Simulation summary

Al4FeNiY2 (Amm2) by r2SCAN meta-GGA → formation enthalpy -0.50 eV per atom
Ge3Pt4Sr2Y (P-4m2) by r2SCAN meta-GGA → formation enthalpy -0.93 eV per atom
AgZnScCl6 (P-31c) by r2SCAN meta-GGA → formation enthalpy -1.67 eV per atom
Na5Li3Ti5O14 (P1) by r2SCAN meta-GGA → formation enthalpy -2.80 eV per atom
Mn3SiTa2 (P63/mmc) by r2SCAN meta-GGA → formation enthalpy -0.35 eV per atom
CLa5Si3 (P63/mcm) by r2SCAN meta-GGA → formation enthalpy -0.56 eV per atom
Rh3W (Pmmn) by r2SCAN meta-GGA → formation enthalpy -0.27 eV per atom
Cu3InNi2 (P6/mmm) by r2SCAN meta-GGA → formation enthalpy 0.02 eV per atom